Calculated properties

r²SCAN+rVV10 gives Pt2AgAu3(0 1 1) surface in Cmcm, orthorhombic a surface energy σ of 1.63 J/m^2.

GGA-PBEsol predicts that Hf6Sn3C4 in P63/mmc, hexagonal has a cell volume per atom of 16.2 A^3/atom.

r²SCAN+DMFT at 600 K with a fixed double counting predicts that CoNi2 in P-3m1, trigonal (double counting: fixed, kelvin: 600) has a relative DMFT spectral weight of the magnetic ions at the poorer gap edge (taken as 0 for no gap or a gap set by a wide band) of 0.00 %.

HSE06, on the structure from r²SCAN gives perovskite GdGaO3 a high-frequency relative permittivity of 4.17.

r²SCAN gives Co18Au20Ge3 in P3, trigonal (remark: the magnetic order is undecided) a magnetization M of 0.77 μB/atom.

optB86b-vdW predicts that PbS in Cmcm, orthorhombic has a formation enthalpy of -0.56 eV/atom. Experimentally, PbS (Fm-3m) has a formation enthalpy of -100 kJ/mol (298 K).

the study of doping limits (r²SCAN, against HSE06's band edges) gives Lu3AuO6 in P-1, triclinic a p-type doping limit above the VBM of 0.62 eV and a depth of the n-type pinning level below the bottom of the conduction band of 0.77 eV.

r²SCAN+rVV10 predicts that La2YAlO6(1 1 0) surface in Cmc21, orthorhombic has a semilocal IP of 4.81 eV and an EA (semi-local DFT) of 0.33 eV.

LDA gives Sr2TiGeO6 in P4/mmm, tetragonal a bulk modulus of 200 GPa.

r²SCAN predicts that the (101) surface of RbGa3O5 in Pna21 (remark: perhaps lowered by a distortion) has a surface energy σ of 0.96 J/m^2.

r²SCAN predicts that CsSc6Te8 in Pmma, orthorhombic has a cell volume per atom of 32.4 A^3/atom.

RPBE predicts that Cu3As(1 1 0) surface in I-43d, cubic has a RPBE adsorption energy of O of 1.44 eV.